A neutral As-on-Ga antisite (site 1 of 4) in Ga3NAs2 in Pmm2 (24-atom cell, from the pure elements) was studied in LDA (remark: doubtful: it includes the strain energy of another functional's geometry), where its defect formation enthalpy ΔHf equals 1.38 eV.

Within LDA, neutral V_O (site 3 of 4) in AlLaO6Ti2 in Pmc2_1 (vs. pure elements, 40 atoms/cell) (remark: doubtful: it includes the strain energy of another functional's geometry) is found to have a defect formation enthalpy ΔHf of 6.55 eV.

Within PBEsol, a neutral B interstitial in Y8PtSe3S4 in R-3m (32-atom cell, from the pure elements) is found to have a defect formation enthalpy ΔHf of 2.52 eV.

Within PET-OMAD-S (machine-learned potential), neutral V_Cu in Cu2Sb2SnSr in P-3m1 (vs. pure elements, 24 atoms/cell) is found to have a defect formation enthalpy ΔHf of -0.02 eV.

Within HSE06, neutral V_In (site 2 of 6) in AsIn6P2Sb3 in Pmm2 (vs. pure elements, 24 atoms/cell) (remark: doubtful: it includes the strain energy of another functional's geometry) is found to have a defect formation enthalpy ΔHf of 3.19 eV.

Within r2SCAN, neutral Sc_Ir in Ir2NiSc3Sn3 in P31m (vs. pure elements, 27 atoms/cell) (remark: doubtful) is found to have a defect formation enthalpy ΔHf of 2.22 eV.

Within PBEsol, neutral V_Sc in BiSb2Sc4 in I-42d (vs. pure elements, 28 atoms/cell) is found to have a defect formation enthalpy ΔHf of 1.35 eV.

A neutral Ca vacancy in CaAg2Zn2 in I4/mmm (25-atom cell, from the pure elements) was studied in r2SCAN, where its defect formation enthalpy ΔHf equals 2.83 eV.

Neutral In_Sn in ordered Sn0.5Ge0.5InP2 in Fmm2 (vs. pure elements, 32 atoms/cell) was studied in HSE06 (remark: doubtful: it includes the strain energy of another functional's geometry), where its defect formation enthalpy ΔHf equals -0.37 eV.

Within r2SCAN, a neutral K vacancy (next to 2 F and 4 H) in K4H3F in Pm-3m (32-atom cell, from the pure elements) is found to have a defect formation enthalpy ΔHf of 3.61 eV.

Neutral H_i in HfZn8 in I4/mmm (Hf-rich environment, 27 atoms per supercell) was studied in r²SCAN+SOC (remark: doubtful: it includes the strain energy of another functional's geometry), where its defect formation enthalpy ΔHf equals 0.27 eV.

Within PBEsol, neutral V_Si (site 1 of 2) in ordered Sn0.25Si0.25Ge0.5 in C222 (vs. pure elements, 24 atoms/cell) (remark: doubtful: it relaxed to a cell whose proportions differ from the given one's by over 8%) is found to have a defect formation enthalpy ΔHf of 2.13 eV.

Within optB88-vdW, a neutral S vacancy (next to 3 Hf, 3 S and 1 Zr) in HfZr2S6 in P-3m1 (36-atom cell, from the pure elements) (remark: doubtful: it includes the strain energy of another functional's geometry) is found to have a defect formation enthalpy ΔHf of -0.53 eV.

Within HSE06, neutral V_Cu (next to 4 Al, 6 Cu and 2 Ti) in AlCu2Ti in P2/m (vs. pure elements, 36 atoms/cell) (remark: doubtful: it includes the strain energy of another functional's geometry) is found to have a defect formation enthalpy ΔHf of 0.60 eV.

Neutral Ir_Sc in Ga5IrSc3 in P31m (vs. pure elements, 27 atoms/cell) was studied in r2SCAN, where its defect formation enthalpy ΔHf equals 2.58 eV.

Within HSE06+D3(BJ), neutral V_S (site 3 of 4) in S8SnTi2Zr in P2/m (vs. pure elements, 24 atoms/cell) (remark: doubtful: it includes the strain energy of another functional's geometry) is found to have a defect formation enthalpy ΔHf of 2.51 eV.

Within r2SCAN, neutral Zn_In in In2Rh2Zn in P4/mbm (vs. pure elements, 30 atoms/cell) is found to have a defect formation enthalpy ΔHf of 0.27 eV.

Neutral V_Si (site 2 of 2) in SiTi2 in P31m (Si-rich environment, 27 atoms per supercell) was studied in HSE06 (remark: doubtful: it includes the strain energy of another functional's geometry), where its defect formation enthalpy ΔHf equals 4.01 eV.

Within r2SCAN, neutral V_Se (next to 1 Cd, 1 Hg and 2 Zn) in Cd3HgSe6Zn2 in Cm (vs. pure elements, 36 atoms/cell) is found to have a defect formation enthalpy ΔHf of 1.96 eV.

Within r2SCAN, a neutral manganese antisite on the yttrium site in B2Mn2Y in I4/mmm (pure-element reservoirs, 25-atom supercell) is found to have a defect formation enthalpy ΔHf of 2.60 eV.

Within PET-OMAD-S (machine-learned potential), neutral Pt_Cu in CuNb5Pt4 in P4/mmm (vs. pure elements, 40 atoms/cell) is found to have a defect formation enthalpy ΔHf of -1.53 eV.

A neutral Co interstitial in CoCu3In6 in P3m1 (30-atom cell, from the pure elements) was studied in r2SCAN, where its defect formation enthalpy ΔHf equals 0.98 eV.

A neutral In-on-Cu antisite in ScCoCuIn in F-43m (32-atom cell, from the pure elements) was studied in PBEsol, where its defect formation enthalpy ΔHf equals 0.85 eV.

Neutral H_i in HfPdSi in Pnma (vs. pure elements, 24 atoms/cell) was studied in r2SCAN, where its defect formation enthalpy ΔHf equals 0.32 eV.